Simulation summary

1. Cr2UO6 (P-31m, no. 162), at 600 K: r²SCAN+U lattice thermal conductivity within one 100 nm grain (a) 7.4 W/(m K), lattice thermal conductivity within one 100 nm grain (b) 7.4 W/(m K), lattice thermal conductivity within one 100 nm grain (c) 7.7 W/(m K)
2. CsTmZnSe3 (Cmcm), at 300 K: r²SCAN+rVV10 lattice thermal conductivity within one 100 nm grain (a) 2.1 W/(m K), lattice thermal conductivity within one 100 nm grain (b) 0.52 W/(m K), lattice thermal conductivity within one 100 nm grain (c) 1.2 W/(m K)
3. Ba2ZnSbN (P21/m, no. 11), at 300 K: r²SCAN+rVV10 lattice thermal conductivity within one 100 nm grain (a) 1.4 W/(m K), lattice thermal conductivity within one 100 nm grain (b) 2.4 W/(m K), lattice thermal conductivity within one 100 nm grain (c) 1.1 W/(m K)
4. CuMg2(AsO4)2 (P-1), at 300 K: r²SCAN lattice thermal conductivity within one 100 nm grain (a) 9.0 W/(m K), lattice thermal conductivity within one 100 nm grain (b) 7.0 W/(m K), lattice thermal conductivity within one 100 nm grain (c) 6.3 W/(m K)
5. SrCaIn4O8 (R3m), at 600 K: r²SCAN lattice thermal conductivity within one 100 nm grain (a) 2.2 W/(m K), lattice thermal conductivity within one 100 nm grain (b) 2.2 W/(m K), lattice thermal conductivity within one 100 nm grain (c) 2.1 W/(m K)
6. KNdTe2 (R-3m, no. 166), at 300 K: r²SCAN+rVV10 lattice thermal conductivity within one 100 nm grain (a) 2.8 W/(m K), lattice thermal conductivity within one 100 nm grain (b) 2.8 W/(m K), lattice thermal conductivity within one 100 nm grain (c) 1.4 W/(m K)
7. La2Ta3O8S2 (Pnnm, no. 58), at 300 K: r²SCAN lattice thermal conductivity within one 100 nm grain (a) 2.7 W/(m K), lattice thermal conductivity within one 100 nm grain (b) 1.9 W/(m K), lattice thermal conductivity within one 100 nm grain (c) 4.3 W/(m K)
8. CrSnO4 (C2/m, no. 12), at 300 K: r²SCAN+U lattice thermal conductivity within one 100 nm grain (a) 11 W/(m K), lattice thermal conductivity within one 100 nm grain (b) 15 W/(m K), lattice thermal conductivity within one 100 nm grain (c) 22 W/(m K)
9. Ca2AlSbO6 (P21/c, no. 14), at 600 K: r²SCAN lattice thermal conductivity within one 100 nm grain (a) 3.4 W/(m K), lattice thermal conductivity within one 100 nm grain (b) 3.3 W/(m K), lattice thermal conductivity within one 100 nm grain (c) 3.4 W/(m K)
10. Ca2SF2 (P-3m1, no. 164), at 600 K: r²SCAN lattice thermal conductivity within one 100 nm grain (a) 2.6 W/(m K), lattice thermal conductivity within one 100 nm grain (b) 2.6 W/(m K), lattice thermal conductivity within one 100 nm grain (c) 3.2 W/(m K)
11. Au3P11 (Cm, no. 8), at 300 K: r²SCAN lattice thermal conductivity within one 100 nm grain (a) 1.2 W/(m K), lattice thermal conductivity within one 100 nm grain (b) 0.46 W/(m K), lattice thermal conductivity within one 100 nm grain (c) 0.55 W/(m K)
12. GdMoN3 (C2/c), at 600 K: r²SCAN lattice thermal conductivity within one 100 nm grain (a) 1.9 W/(m K), lattice thermal conductivity within one 100 nm grain (b) 1.6 W/(m K), lattice thermal conductivity within one 100 nm grain (c) 2.9 W/(m K)
13. NaFeGe2O6 (C2/c), at 600 K: r²SCAN+U lattice thermal conductivity within one 100 nm grain (a) 1.6 W/(m K), lattice thermal conductivity within one 100 nm grain (b) 1.7 W/(m K), lattice thermal conductivity within one 100 nm grain (c) 2.3 W/(m K)
14. ordered AgAlSe1.5S0.5 (C2, no. 5), at 300 K: r²SCAN lattice thermal conductivity within one 100 nm grain (a) 0.61 W/(m K), lattice thermal conductivity within one 100 nm grain (b) 0.60 W/(m K), lattice thermal conductivity within one 100 nm grain (c) 0.56 W/(m K)
15. HP-KB3O5 (C2/c), at 600 K: r²SCAN lattice thermal conductivity within one 100 nm grain (a) 1.9 W/(m K), lattice thermal conductivity within one 100 nm grain (b) 2.4 W/(m K), lattice thermal conductivity within one 100 nm grain (c) 2.6 W/(m K)
16. BaAl2GeS6 (P1, no. 1), at 300 K: r²SCAN lattice thermal conductivity within one 100 nm grain (a) 0.82 W/(m K), lattice thermal conductivity within one 100 nm grain (b) 0.82 W/(m K), lattice thermal conductivity within one 100 nm grain (c) 0.86 W/(m K)
17. MnCrSnO6 (P42nm, no. 102), at 600 K: r²SCAN+U lattice thermal conductivity within one 100 nm grain (a) 5.8 W/(m K), lattice thermal conductivity within one 100 nm grain (b) 5.8 W/(m K), lattice thermal conductivity within one 100 nm grain (c) 6.1 W/(m K)
18. FeAlTeO6 (P-31c, no. 163), at 600 K: r²SCAN+U lattice thermal conductivity within one 100 nm grain (a) 4.6 W/(m K), lattice thermal conductivity within one 100 nm grain (b) 4.6 W/(m K), lattice thermal conductivity within one 100 nm grain (c) 4.2 W/(m K)
19. ordered In0.5Al0.5As (R3m, no. 160), at 600 K: r²SCAN+rVV10 lattice thermal conductivity within one 100 nm grain (a) 6.7 W/(m K), lattice thermal conductivity within one 100 nm grain (b) 6.7 W/(m K), lattice thermal conductivity within one 100 nm grain (c) 4.3 W/(m K)
20. Mo2SeS3 (P3m1), at 600 K: r²SCAN+rVV10 lattice thermal conductivity within one 100 nm grain (a) 23 W/(m K), lattice thermal conductivity within one 100 nm grain (b) 23 W/(m K), lattice thermal conductivity within one 100 nm grain (c) 0.38 W/(m K)
21. K2NaAlAs2 (Ibam, no. 72), at 300 K: r²SCAN+rVV10 lattice thermal conductivity within one 100 nm grain (a) 1.7 W/(m K), lattice thermal conductivity within one 100 nm grain (b) 1.0 W/(m K), lattice thermal conductivity within one 100 nm grain (c) 2.8 W/(m K)
22. Ta4Rh5Sb5 (I-4, no. 82), at 600 K: r²SCAN lattice thermal conductivity within one 100 nm grain (a) 3.5 W/(m K), lattice thermal conductivity within one 100 nm grain (b) 3.5 W/(m K), lattice thermal conductivity within one 100 nm grain (c) 3.6 W/(m K)
23. Sr5P8 (C2/m, no. 12), at 300 K: r²SCAN+rVV10 lattice thermal conductivity within one 100 nm grain (a) 1.9 W/(m K), lattice thermal conductivity within one 100 nm grain (b) 1.8 W/(m K), lattice thermal conductivity within one 100 nm grain (c) 2.2 W/(m K)
24. RbCrSe2 (R3m, no. 160), at 600 K: r²SCAN lattice thermal conductivity within one 100 nm grain (a) 2.1 W/(m K), lattice thermal conductivity within one 100 nm grain (b) 2.1 W/(m K), lattice thermal conductivity within one 100 nm grain (c) 0.92 W/(m K)